DFT-HSE06 gives half-Heusler ZrCoAs (-2.4% biaxial strain in the (001) plane) a wavenumber of the lowest-lying optical phonon at the Brillouin zone centre (negative if imaginary) of 215.7 1/cm.

DFT-HSE06 gives CdZn3Se3Te [R3m, No. 160] a wavenumber of the lowest-lying optical phonon at the Brillouin zone centre (negative if imaginary) of 54.04 1/cm.